orthorhombic Fe₂CoNi₃ (Cmmm), (100) surface plane, 5.2 Å film
functional: HSE06
vacuum work function: 4.40 eV

BaAg2ZnF8 (P-1), neutral Ag vacancy, 36-atom cell
functional: optB88-vdW
average DOS within approximately ±0.4 eV of the Fermi level: 0.343 states/eV per atom

monoclinic K₂CaBr₄ (C2/m)
functional: LDA
frequency of the lowest Γ-point optical mode (negative values denote imaginary frequencies): 50.77 cm-1

tetragonal BaMg₂Bi₂ (I4/mmm), (101) surface plane, 4.4 Å film
functional: AM05
remark: doubtful: it includes the strain energy of another functional's geometry
surface energy γ: 0.51 J/m^2